First-principles data

We ran PBEsol, harmonic on RbAc<sub>2</sub>CuSeS<sub>3</sub> (#63) (element: Cu) and found that its one-dimensional root mean square displacement of copper atoms at 298 K (PBEsol) is 0.181 Å.